DFT results

Compound	System	Method	Remark	Result
an adlayer of CuCp on Al/Cu-terminated θ-CuAl2(101)	1.41 nm² cell	rev-vdW-DF2	not checked against measurements; at best metastable in rev-vdW-DF2	ΔE_f per adsorbate at 2.8 nm^-2 vs. Cu(s), CH4(g), H2(g), mean 5.30 eV
Ir(100) slab with a HCOO adsorbate layer	A = 1.19 nm²	rev-vdW-DF2	-	adlayer energy of formation normalized per adsorbate, 0.8 adsorbates per nm², reference gases H2O, CH4 and H2 0.96 eV; adlayer energy of formation normalized per adsorbate, 2.5 adsorbates per nm², reference gases H2O, CH4 and H2 0.95 eV; adlayer energy of formation normalized per adsorbate, 3.4 adsorbates per nm², reference gases H2O, CH4 and H2 0.93 eV; adlayer energy of formation normalized per adsorbate, 5.0 adsorbates per nm², reference gases H2O, CH4 and H2 0.93 eV; adlayer energy of formation normalized per adsorbate, 6.7 adsorbates per nm², reference gases H2O, CH4 and H2 0.93 eV; adlayer energy of formation normalized per adsorbate, 7.6 adsorbates per nm², reference gases H2O, CH4 and H2 1.16 eV
an adlayer of OH on Al/Ru-terminated RuAl(110)	1.01 nm² cell	RPBE//rev-vdW-DF2	not checked against measurements; the surface itself rearranges	average formation energy per adsorbed species at 13.8 per square nanometre, relative to H2O and H2 in the gas phase -0.16 eV; average formation energy per adsorbed species at 15.8 per square nanometre, relative to H2O and H2 in the gas phase -0.05 eV
layer of Si atoms on the Al/Cu-terminated (001) facet of η2-CuAl (lattice axes ordered b < c < a)	A = 1.23 nm²	rev-vdW-DF2	not checked against measurements; at best metastable in rev-vdW-DF2	average formation energy per adsorbed species at 16.2 per square nanometre, relative to SiH4 and H2 in the gas phase 0.02 eV; average formation energy per adsorbed species at 17.0 per square nanometre, relative to SiH4 and H2 in the gas phase 0.04 eV
Rh(100) slab with an Al(CH3) adsorbate layer	A = 1.16 nm²	RPBE//rev-vdW-DF2	not checked against measurements; at best metastable in rev-vdW-DF2; a forced packing, past saturation	ΔE_f per adsorbate at 11.2 nm^-2 vs. Al(s), CH4(g), H2(g), mean -0.39 eV; ΔE_f per adsorbate at 12.0 nm^-2 vs. Al(s), CH4(g), H2(g), mean -0.04 eV